Calculated properties

| Compound | System | Method | Remark | Scavenging energy for moving this site's O to an interstitial site inside the electrode (negative = favourable) [eV] | Scavenging energy for moving this site's O into an existing N vacancy in the electrode (negative = favourable) [eV] |
|---|---|---|---|---|---|
| O vacancy in amorphous SiO$_{2}$ stack with TaN(001) electrodes and 4.0 extra O per nm² | interface 1, a-SiO$_{2}$ side, 7.6 Å from the electrode's surface plane, site bonded to 2 Si, 8.0×10¹³ /cm² | LAK | one site in one model; in the electrode's N vacancy, the O ends in a void beside the site; not checked against measurements | 3.96 | 4.28 |